Simulation summary

Q: What does PBEsol on HSE06 geometries give for interstitial C (charge 0; 0.9 Å into the 4H-SiC from the interface; nearest its centre are C at 0.0 Å, C at 1.4 Å and C at 1.5 Å) in a stack of SiO$_2$/4H-SiC(1$\bar{1}$00) interface (remark: atoms' shifts narrowly missed their lab check; one small model of the interface; includes a wider rearrangement of the stack; atoms move off their sites)?
A: The defect-induced initial-state C 1s CLS of a single atom at 1.4 Å from the centre of the defect is -0.78 eV, the defect-induced initial-state C 1s CLS of a single atom at 1.5 Å from the centre of the defect is 0.82 eV, the defect-induced initial-state C 1s CLS of a single atom at 1.6 Å from the centre of the defect is 0.95 eV, the defect-induced initial-state Si 2p CLS of a single atom at 2.5 Å from the centre of the defect is 0.01 eV, the defect-induced initial-state Si 2p binding-energy shift for one atom 2.6 Å from the defect center (lower-valued of 2 site types at that distance) is -0.46 eV and the initial-state Si 2p core-level shift (CLS) in binding energy due to the defect for a single atom at 2.6 Å from its centre (higher in value of 2 inequivalent sites there) is 0.03 eV.